1. ordered Hf0.5Zr0.5Tc (#225): r²SCAN average volume per atom 17 Å3/atom
2. HgC3N2H6Cl2 (#70), (113) facet: r²SCAN+rVV10 (remark: about 0.5 eV less on a face of like energy) E_vac − E_CBM (semilocal DFT) 3.94 eV, E_vac − E_VBM (semilocal DFT) 6.73 eV
3. Ra2La2O5 (#64): HSE06 formation energy -2.9 eV atom⁻¹
4. Ca3CoMnO6 (#167), (11-20) facet: r²SCAN surface energy γ 1.2 J/m^2